First-principles data

r²SCAN+rVV10 gives a freestanding Hf0.5Zr0.5O2 membrane with (101) faces and 8 cation layers, derived from the polar oIII polymorph (Pca2_1) (polarization parallel to c, Hf and Zr on alternate planes, +1.5% in-plane biaxial strain, 1 × (OH⁻ added at the polarization's positive face, H⁺ added at its negative face) per 38 Å² cell) (remark: not checked against measurements) a spacing between cation layers 1 and 2 (counted from the polarization's positive face) of 1.381 Å, a spacing between cation layers 2 and 3 (counted from the polarization's positive face) of 1.955 Å, a spacing between cation layers 3 and 4 (counted from the polarization's positive face) of 1.750 Å, a spacing between cation layers 4 and 5 (counted from the polarization's positive face) of 1.826 Å, a spacing between cation layers 5 and 6 (counted from the polarization's positive face) of 1.756 Å and a spacing between cation layers 6 and 7 (counted from the polarization's positive face) of 1.895 Å.

r²SCAN+rVV10 predicts that a freestanding HfO2 membrane with (011) faces and 8 cation layers, derived from the polar oIII polymorph (Pca2_1) (without surface passivation, polar axis along [001]) (remark: not checked against measurements; it may have no barrier to the lower form; only metastable) has a spacing between cation layers 1 and 2 (counted from the polarization's positive face) of 1.337 Å, a spacing between cation layers 2 and 3 (counted from the polarization's positive face) of 2.024 Å, a spacing between cation layers 3 and 4 (counted from the polarization's positive face) of 1.702 Å, a spacing between cation layers 4 and 5 (counted from the polarization's positive face) of 2.039 Å, a spacing between cation layers 5 and 6 (counted from the polarization's positive face) of 1.480 Å and a spacing between cation layers 6 and 7 (counted from the polarization's positive face) of 2.045 Å.